Ca1 F8 Zn3 in Pm-3m, #221 was studied in rSCAN (remark: doubtful: it includes the strain energy of another functional's geometry), where its energy of mixing from CaF2 and ZnF2 in the Fm-3m structure equals 33.43 meV/atom. Ca3 F8 Zn1 in Pm-3m, #221 was studied in LDA (remark: doubtful: it includes the strain energy of another functional's geometry), where its energy of mixing from CaF2 and ZnF2 in the Fm-3m structure equals 28.10 meV/atom.